Computed values

P2Pt8Y (C2/m, #12); DFT (r2SCAN); d_NN(Pt–P): 2.21 Å; d_NN(Y–Pt): 3.00 Å
HfNi4P2 (P42/mnm); DFT (r2SCAN); magnitude of the Ni quadrupole coupling constant: 9.14 MHz; highest-frequency Ni NQR line: 4.81 MHz; principal component of the electric field gradient at the phosphorus site: 0.76 ×10²¹ V/m²; phosphorus electric field gradient (EFG) asymmetry parameter: 0.01
quaternary Heusler AlCoCrFe; DFT (r2SCAN); opaque-surface solar absorptance α_sol: 42 %; luminous transmittance of a 10 nm thick film: 14 %; mean interband ε″ (800–2500 nm): 35
Cr6V5W (Cmmm, #65); DFT (r2SCAN); ρλ figure of merit along the worst transport axis: 8.24 ×10⁻¹⁶ Ω m²; spin polarization of the current: -28 %